polar orthorhombic (Pca21) HfO2 with N on 3.12% of the anion sites and F on 3.12% of the anion sites, variable-cell relaxation to zero stress, Hf₃₂O₆₀N₂F₂ supercell / PBEsol (remark: not checked against measurements) / mean electronic dielectric constant 5.16